Computed values

Task: estimate the PBE result for HfZrTi2O8 (space group Pm) (+1.5% [100]/[010] shear strain) (remark: doubtful).
Answer: hole effective mass (harmonic mean over directions) 6.088 m₀

Experiment gives TiO2 (I41/amd) a hole mass of 0.8 m_e (anatase, 298 K).
Task: estimate the PBEsol result for anatase TiO2 (space group I41/amd).
Answer: hole effective mass (harmonic mean over directions) 1.408 m₀

Q: What does PBE give for YScInN3 (space group P3m1)?
A: The hole effective mass (harmonic mean over directions) is 0.603 m₀.

Q: What does PBEsol give for MgCrO4 (space group Cmcm) (under uniaxial strain of +2% in the [001] direction)?
A: The hole effective mass (harmonic mean over directions) is 2.064 m₀, the elastic strain energy is 0.966 meV per atom and the longitudinal stress in uniaxial tension (+) or compression (−) is 1.576 GPa.